- Au1 Cu1 Ir1 (space group P4/nmm, tetragonal): DFT-r2SCAN interband ε2 (0.5 eV) 73, interband ε2 (0.75 eV) 67, interband ε2 (1 eV) 61, interband ε2 (1.25 eV) 61, interband ε2 (1.5 eV) 49, interband ε2 (2 eV) 27
- Al3 Rh1 Ta2 (space group P6_3/mmc, hexagonal): DFT-r2SCAN states at Fermi level with spin-orbit coupling 0.55 per eV per atom, cohesive energy with spin-orbit coupling 5.80 eV/atom
- Hf4 Ni2 S1 (space group C2/m, monoclinic): DFT-r2SCAN electrons per atom (filled shells, Hf 5d) 3.1, band centre from the Fermi level (filled shells, Hf 5d) -2.35 eV, electrons per atom (filled shells, Ni 3d) 8.8, band centre from the Fermi level (filled shells, Ni 3d) -2.47 eV, electrons per atom (filled shells, S 3p) 4.4, band centre from the Fermi level (filled shells, S 3p) -6.17 eV
- B7 Co3 I1 O13 (space group R3c, rhombohedral): r²SCAN+U bulk modulus 155 GPa
- Ac1 Ca1 Zn2 (space group Fm-3m, cubic): DFT-r2SCAN mean Bader basin volume (Ca) 15.8 Å³, mean Bader basin volume (Ac) 30.0 Å³, mean Bader basin volume (Zn) 31.9 Å³
- In2 Ru1 Sc2 (space group I4/mmm, tetragonal): DFT-r2SCAN states at the Fermi level per eV per atom of its element (Sc 3d) 0.44, states at the Fermi level per eV per atom of its element (Ru 4d) 0.13, states at the Fermi level per eV per atom of its element (In 5s) 0.083, states at the Fermi level per eV per atom of its element (In 5p) 0.38
- Tl2MnGeCl6 (space group R-3): r²SCAN+U+rVV10 shifted to the HSE06 gap refractive index at 589 nm (across c) 2.20, refractive index at 589 nm (along c) 2.17
- Fr2NpF6 (space group P-3m1): r²SCAN+U sizes of spin moments (with spin-orbit coupling, Np) 2.45 μB, net spin moment (with spin-orbit coupling) 2.87 μB per formula unit
- Al4 La3 Sn2 (space group P-62m, hexagonal): DFT-r2SCAN electrons per atom (filled shells, La 5d) 2.3, band centre from the Fermi level (filled shells, La 5d) -2.30 eV, electrons per atom (filled shells, La 4f) 0.2, band centre from the Fermi level (filled shells, La 4f) -1.60 eV, electrons per atom (filled shells, Al 3p) 2.0, band centre from the Fermi level (filled shells, Al 3p) -3.18 eV
- K2 O6 P2 Sr1 (space group C2/m, monoclinic): DFT-r2SCAN electron effective mass 0.77 electron masses
- Al3 Co1 Ti12 (space group P4/mmm, tetragonal): DFT-r2SCAN mean Bader basin volume (Ti) 14.2 Å³, mean Bader basin volume (Co) 21.7 Å³, mean Bader basin volume (Al) 22.4 Å³
- Ba2UO4 (space group Pbam): DFT-HSE06 calculated band gap 1.71 eV